Calculated properties

the reaction (CH3)2NNH2* → N(CH3)2* + NH2* on Ru(0001) precovered with 1.3 hfac per nm², 1.59 nm² cell, hfac: hexafluoroacetylacetonate; optB88-vdW//rev-vdW-DF2 (remark: the same calculation in rev-vdW-DF2 missed its lab check on clean surfaces' barriers); reaction barrier measured from the adsorbed reactant 0.48 eV